DFT results

Task: estimate the r2SCAN result for Hf₄NS₅ (C2/m, #12).
Answer: real dielectric function ε1(633 nm) 13 and optical dielectric constant (imaginary part, 633 nm) 20